Calculated properties

With PBE+U, we obtain for CoKO₄Pb (space group Pnma, No. 62) a maximum spin magnetic moment on a single atom of 2.860 Bohr magnetons.
Calculations on Au (space group Fm-3m) with DFT-LDA yield a K_0 of 213 GPa. Experiment gives it a bulk modulus of 167 GPa.
Calculations on LaNbO₈Si₂ (space group I4̄m2, No. 119) with HSE06 hybrid DFT yield a theoretical minimum vertical band gap of 3.835 eV.
With DFT (PBE), we obtain for Br₂Cs₂F₄Zr (space group P4/mmm, No. 123) (-1% uniaxial deformation along [001]) a volume per atom of 27.7 A^3/atom.
With DFT (PBE), we obtain for Cu2InSb (space group P4/mmm) (on the lattice of Ag2InSb) an average v_F of 8.738 10⁵ m/s.
Calculations on MgSSe₃Zn₃ (space group Pm, No. 6) with MACE-MPA-0 (machine-learned potential) yield a volume per atom of 23.7 A^3/atom.
Calculations on GeO₁₂SnTi₄ (space group C2, No. 5) with rigid-ion Morse (force field) (remark: doubtful) yield a volume per atom of 19.3 A^3/atom.
With DFT (PBE), we obtain for Ge₇Si₂Sn (space group R3m, No. 160) (under biaxial strain of +2% in the (0001) plane) a unit-cell parameter a of 4.171 Å, a cell length c of 49.86 Å, a mass per unit volume of 4.530 g/cm³, an average distance from each atom to its closest neighbor of 2.495 Å, a d_min(Si–first shell) of 2.435 Å and a longest Si–neighbour distance in the first coordination sphere of 2.632 Å.